{"formula": "intermetallic TaMoIr10", "sg": "C2/m", "xc": "OFR2", "remark": "doubtful: it includes the strain energy of another functional's geometry", "MoIr5–TaIr5 mixing energy (Cmmm endmembers as reference) [meV atom⁻¹]": -0.572}